Simulation summary

PET-OMat-S (machine-learned potential) predicts that CsOsF$_{6}$ (cesium hexafluoroosmate(V)) [#148] (+3% uniaxial strain parallel to [1$\bar{1}$00]) has an E(ε) − E(0) of 1.708 meV/atom and a stress along the uniaxial loading direction (positive for tension) of 0.524 GPa.
GGA-PBEsol predicts that LiBiOSe [#129] ((001) in-plane biaxial strain of -2.25%) has an E(ε) − E(0) of 8.768 meV/atom and a direction-averaged in-plane stress σ$_{ip}$ (positive for tension) of -3.687 GPa.
r²SCAN predicts that MgCO3 [P321] (+2% uniaxial strain along [0001], other dimensions held) has an E(ε) − E(0) of 1.654 meV/atom and a stress along the uniaxial loading direction (positive for tension) of 3.361 GPa.
PET-OMAD-S (machine-learned potential) predicts that In4GaAs4Sb [I-4m2] (-0.75% biaxial strain in the (001) plane) has an E(ε) − E(0) of 0.657 meV/atom and a direction-averaged in-plane stress σ$_{ip}$ (positive for tension) of -0.490 GPa.
PET-OMat-S (machine-learned potential) gives CaZn4Se4Te [Imm2] (+4.5% shear strain between [100] and [010]) an E(ε) − E(0) of 1.935 meV/atom and a shearing stress of 0.496 GPa.
Stillinger-Weber (force field) gives hexagonal cadmium selenide ((10$\bar{1}$0) in-plane biaxial strain of +2%) an E(ε) − E(0) of 7.247 meV/atom and a direction-averaged in-plane stress σ$_{ip}$ (positive for tension) of 2.041 GPa.
r²SCAN predicts that ordered CdGeAs$_{0.5}$P$_{1.5}$ [#5] (under uniaxial strain of +2% in the [100] direction, other dimensions fixed) has an E(ε) − E(0) of 3.304 meV/atom and a stress along the uniaxial loading direction (positive for tension) of 2.254 GPa.
EAM (force field) gives bcc tungsten (-0.5% uniaxial strain parallel to [111]) an E(ε) − E(0) of 0.513 meV/atom and a stress along the uniaxial loading direction (positive for tension) of -2.154 GPa.
r²SCAN predicts that AlNbO$_{4}$ (aluminum niobate) [#119] ((001) in-plane biaxial strain of -2%) has an E(ε) − E(0) of 10.58 meV/atom and a direction-averaged in-plane stress σ$_{ip}$ (positive for tension) of -7.280 GPa.
HSE06+D3(BJ) gives ZrTe (zirconium monotelluride) [#129] ((001) in-plane biaxial strain of -2.4%) (remark: doubtful) an E(ε) − E(0) of 20.68 meV/atom.
PET-OMat-S (machine-learned potential) predicts that In$_{4}$Ga$_{3}$P$_{3}$As$_{4}$ [#160] (-3% uniaxial strain parallel to [0001]) has an E(ε) − E(0) of 7.441 meV/atom and a stress along the uniaxial loading direction (positive for tension) of -3.054 GPa.
PET-OMat-S+D3(BJ) (machine-learned potential) gives ordered Ga$_{0.75}$Al$_{0.25}$P$_{0.25}$As$_{0.75}$ [#156] (+2% (0001) biaxial strain, out-of-plane dimension fixed) an E(ε) − E(0) of 9.542 meV/atom and a direction-averaged in-plane stress σ$_{ip}$ (positive for tension) of 3.291 GPa.
r²SCAN gives MgCdZnO3 [P3m1] (+1.5% uniaxial strain along [1-100], other dimensions held) an E(ε) − E(0) of 1.488 meV/atom and a stress along the uniaxial loading direction (positive for tension) of 2.558 GPa.
MEAM (force field) gives L11 PtCu [#166] (+4.5% (11$\bar{2}$0) biaxial strain, out-of-plane dimension fixed) an E(ε) − E(0) of 62.34 meV/atom and a direction-averaged in-plane stress σ$_{ip}$ (positive for tension) of 14.16 GPa.
LDA predicts that PbCd2SeTe2 [Cm] (-0.75% uniaxial strain along [010]) has an E(ε) − E(0) of 0.219 meV/atom and a stress along the uniaxial loading direction (positive for tension) of -0.236 GPa.
MS2 gives Ga$_{2}$AlBN$_{4}$ [#111] ((001) in-plane biaxial strain of +1.5%) an E(ε) − E(0) of 4.512 meV/atom and a direction-averaged in-plane stress σ$_{ip}$ (positive for tension) of 4.995 GPa.
GFN1-xTB (tight binding) gives B3 beryllium selenide ((111) in-plane biaxial strain of +1.2%) an E(ε) − E(0) of 3.381 meV/atom and a direction-averaged in-plane stress σ$_{ip}$ (positive for tension) of 2.577 GPa.
LDA gives MgY$_{2}$F$_{8}$ [#12] (+3% uniaxial strain parallel to [010]) an E(ε) − E(0) of 6.564 meV/atom and a stress along the uniaxial loading direction (positive for tension) of 5.662 GPa.
Stillinger-Weber (force field) predicts that ordered HgS$_{0.2}$Se$_{0.2}$Te$_{0.6}$ [#160] (+2% uniaxial strain parallel to [0001]) has an E(ε) − E(0) of 2.003 meV/atom and a stress along the uniaxial loading direction (positive for tension) of 1.053 GPa.
GFN1-xTB (tight binding) predicts that Si$_{5}$C$_{3}$Ge$_{2}$ [#119] ((001) in-plane biaxial strain of +1.6%) has an E(ε) − E(0) of 5.388 meV/atom and a direction-averaged in-plane stress σ$_{ip}$ (positive for tension) of 3.690 GPa.
GGA-PBEsol gives scheelite scandium vanadate (+2% (110) biaxial strain, out-of-plane dimension fixed) an E(ε) − E(0) of 8.630 meV/atom and a direction-averaged in-plane stress σ$_{ip}$ (positive for tension) of 6.388 GPa.
r²SCAN predicts that MgHg6Se5Te2 [R3m] (-1.6% biaxial strain in the (0001) plane) has an E(ε) − E(0) of 3.898 meV/atom and a direction-averaged in-plane stress σ$_{ip}$ (positive for tension) of -1.270 GPa.
GGA-PBEsol gives ScTlSnBr$_{6}$ [#149] (-1.5% uniaxial strain parallel to [1$\bar{1}$00]) an E(ε) − E(0) of 0.257 meV/atom and a stress along the uniaxial loading direction (positive for tension) of -0.155 GPa.
GGA-PBEsol predicts that Mg2SiO4 [P-3m1] (+1.5% biaxial strain in the (0001) plane, other dimensions held) has an E(ε) − E(0) of 3.215 meV/atom and a direction-averaged in-plane stress σ$_{ip}$ (positive for tension) of 3.598 GPa.
SevenNet-0+D3(BJ) (machine-learned potential) gives sphalerite (zinc sulfide) (shear strain of +2.25% between the [110] and [001] directions) an E(ε) − E(0) of 1.304 meV/atom and a shearing stress of 0.955 GPa.
r²SCAN gives SrSb$_{2}$SnO$_{6}$ [#146] (+3% uniaxial strain parallel to [0001]) (remark: doubtful) an E(ε) − E(0) of 2.859 meV/atom and a stress along the uniaxial loading direction (positive for tension) of 1.704 GPa.
r²SCAN predicts that B$_{2}$Al$_{4}$AsSb$_{5}$ [#156] (shear strain of +2.25% between the [0001] and [1$\bar{1}$00] directions) has an E(ε) − E(0) of 1.322 meV/atom and a shearing stress of 0.776 GPa.
PET-MAD-S 1.6+D3(BJ) (machine-learned potential) predicts that ordered In$_{0.25}$Ga$_{0.75}$Se$_{0.875}$S$_{0.125}$ [#156] (+1% (0001) biaxial strain, out-of-plane dimension fixed) has an E(ε) − E(0) of 1.807 meV/atom and a direction-averaged in-plane stress σ$_{ip}$ (positive for tension) of 1.122 GPa.
r²SCAN predicts that Ga$_{5}$Al$_{2}$SbAs$_{6}$ [#160] (under uniaxial strain of +3% in the [11$\bar{2}$0] direction, other dimensions fixed) has an E(ε) − E(0) of 8.475 meV/atom and a stress along the uniaxial loading direction (positive for tension) of 3.699 GPa.
PET-OMat-S (machine-learned potential) predicts that GaAlB2N4 [Amm2] (-0.75% biaxial strain in the (001) plane) has an E(ε) − E(0) of 1.362 meV/atom and a direction-averaged in-plane stress σ$_{ip}$ (positive for tension) of -3.502 GPa.
MS1 gives ZrTiPt2Si2 [P-4m2] (-2.4% biaxial strain in the (100) plane) an E(ε) − E(0) of 20.59 meV/atom and a direction-averaged in-plane stress σ$_{ip}$ (positive for tension) of -8.065 GPa.
LDA gives ordered PbSe$_{0.8}$Te$_{0.2}$ [#12] (+0.75% uniaxial strain parallel to [001]) an E(ε) − E(0) of 0.257 meV/atom and a stress along the uniaxial loading direction (positive for tension) of 0.389 GPa.